Simulation summary

cubic MnZrF6, (001) in-plane biaxial strain of +1% by PET-OMat-S (machine-learned potential) -> lowest zone-center optical phonon frequency (negative if imaginary) 40.23 cm⁻¹
TeAsCl in P63mc, +1.2% uniaxial strain parallel to [1-100] by HSE06+D3 -> lowest zone-center optical phonon frequency (negative if imaginary) 19.75 cm⁻¹
RbKPdBr4 in Pmmm by PET-MAD-S 1.6 (machine-learned potential) -> lowest zone-center optical phonon frequency (negative if imaginary) 52.26 cm⁻¹
Ga-Au-Bi compound GaAuBi2 in R3m, 3 GPa by DFT-r2SCAN -> lowest zone-center optical phonon frequency (negative if imaginary) 20.78 cm⁻¹
Co-Cu-Al compound Co3CuAl2 in P4mm, (001) in-plane biaxial strain of +1.5% by DFT-PBEsol -> lowest zone-center optical phonon frequency (negative if imaginary) 140.8 cm⁻¹
Ba2Bi2O5 (barium bismuth oxide) in P4/mmm by DFT-PBEsol -> lowest zone-center optical phonon frequency (negative if imaginary) -50.16 cm⁻¹
SnGe7C2 in I-4m2, +1% biaxial strain in the (100) plane by DFT-PBEsol -> lowest zone-center optical phonon frequency (negative if imaginary) 32.06 cm⁻¹
Ni3InN (nickel indium nitride) in Pm-3m by DFT-r2SCAN -> lowest zone-center optical phonon frequency (negative if imaginary) 122.2 cm⁻¹